Simulation summary

formula & method & remark & result \\
\hline
TiIr3(100) on top of SrTiN2(001) & r²SCAN+rVV10 & this method failed a lab check: work of separation & work of separation per unit area 2.06 J/m2 \\
crystalline V3NbC4 on a-HfO2, with 2 O/nm² at the interface & r²SCAN with HSE06 band edges & a learned potential made the glass; doubtful & Schottky barrier to the valence band 3.117 eV \\
Pt2Si in contact with Si(100), with segregated W & r²SCAN & - & interface energy E_int 0.85 J/m2 \\
Pt3Si(10-1)/MoO3(100) & r²SCAN+rVV10 with HSE06 band edges & this method failed a lab check: a barrier's change between two metals on one substrate & Schottky barrier to the conduction band 0.27 eV; Schottky barrier to the valence band 2.93 eV \\
NbFeSb(110)/hexagonal Si3N4(11-20) & r²SCAN+rVV10 with HSE06 band edges & - & VBO (film relative to the substrate) 1.95 eV; CBO (film relative to the substrate) -2.58 eV \\
SnO2(110) on top of PdSe(110) & r²SCAN+rVV10 & - & d_min (film–substrate) 1.85 Å \\
film of Cu(111) on La2SiO5(100) & r²SCAN+rVV10 with HSE06 band edges & - & Schottky barrier to the conduction band 2.79 eV \\
AlSn on a-ZrO2 & r²SCAN & a learned potential made the glass & separated-electrode WF 4.164 eV; work of separation W_sep without relaxation 1.630 J/m2 \\
GaN/In0.25Al0.375Ga0.375N heterojunction (substrate: GaN(0001)) & HSE06+SOC & - & CBO (second layer relative to the first layer) -0.260 eV; calculated bandgap of the first layer 3.223 eV; calculated bandgap of the second layer 2.917 eV \\
TaIr3(110)/AgAlO2(10-10) & r²SCAN+rVV10 with HSE06 band edges & this method failed a lab check: a barrier's change between two metals on one substrate & Schottky barrier to the conduction band 1.07 eV; Schottky barrier to the valence band 1.80 eV \\
Mo(110) on top of La2Pd2O5(100) & r²SCAN+rVV10 & - & d_min (film–substrate) 1.91 Å; interfacial dipole 0.75 eV \\
Pm-3m SrTiO3(100) on F-43m TaRuSb(100) & r²SCAN+rVV10 with HSE06 band edges & - & VBO (film relative to the substrate) -2.71 eV; CBO (film relative to the substrate) -0.62 eV \\